{"compound": "Al-site Mg in the Σ5 (310)/[001] symmetric tilt GB of NiAl with the CsCl structure", "system": "1.29 at/nm² of solute", "method": "RPBE", "remark": "not checked against measurements", "E_seg at the most stable site vs. the same site type in bulk NiAl (negative if bound) [eV]": -0.37}